DFT results

compound	symmetry	method	atomic volume [Å³/atom]
MoTaC₂	P6₃/mmc, hexagonal	DFT-PBEsol	10.8